Calculated properties

* Cs2RbSrBr5 (Immm): r2SCAN+rVV10 theoretical band gap 4.18 eV
* Mn2 Ti1 V1 (P4/mmm): r²SCAN CIELAB lightness L* 74, CIE 1976 a* coordinate 2, CIELAB b* (+ yellow, − blue) -1, C* (CIELAB color) 2
* ScRuSn (P4/nmm): r²SCAN Sn 5p electron count per atom (filled states) 3.0, occupied Sn 5p band center relative to the Fermi level -2.81 eV
* Cu1 H6 Rh1 Sr1 (P312): r²SCAN in-plane (ab) hole effective mass 0.52 m_e, hole effective mass along the c axis 0.88 m_e